Simulation summary

r²SCAN run on Sc₂Rh₃Ga₉(010) slab (space group #15) finished: surface energy γ = 1.4 J m⁻²
rev-vdW-DF2 run on Cs₃Li₂GeAsP₂ (space group #63) finished: formation energy per atom = -0.5 eV atom⁻¹
r²SCAN run on Cu2PtI3 (space group Imm2), (010) surface finished: surface energy γ = 0.1 J m⁻²
GGA-PBEsol run on Ni2Ge (space group P21/m) finished: D_calc = 8.94 g/cm^3, energy relative to the most stable decomposition products = 31 meV/atom, Fermi-level density of states = 0.44 per eV per atom
r²SCAN run on In2Hf7N8 (space group P-3m1) finished: net spin moment = 0.0 μB/atom
r²SCAN+rVV10 run on AgMg2AlTe4 (space group I-42m) finished: V/N = 32 A^3/atom
r²SCAN run on SrCaPrSbO6 (space group P-1) finished: D_calc = 5.59 g/cm^3, energy relative to the most stable decomposition products = 41 meV/atom
r²SCAN run on Al₃VO₆ (space group #146) finished: G-modulus = 120 GPa, Young's modulus = 311 GPa
r²SCAN run on LiMoO2 (space group P-1), (001) surface (remark: may be polar) finished: surface energy γ = 2.0 J m⁻²
DD-r²SCANH with spin-orbit coupling run on HfZr₃O₈ (space group #2) finished: offset of the lowest direct gap above the band gap computed with DD-r²SCANH = 0.06 eV
r²SCAN run on Ti₄Co₉Al₃ (space group #123) finished: D_calc = 6.80 g/cm^3, energy relative to the most stable decomposition products = 24 meV/atom, cohesive energy per atom = 4.98 eV atom⁻¹, Fermi-level density of states = 0.43 per eV per atom
r²SCAN+rVV10 run on K₃NaSn₂Se (space group #227) finished: D_calc = 2.89 g/cm^3, energy relative to the most stable decomposition products = 77 meV/atom, cohesive energy per atom = 2.64 eV atom⁻¹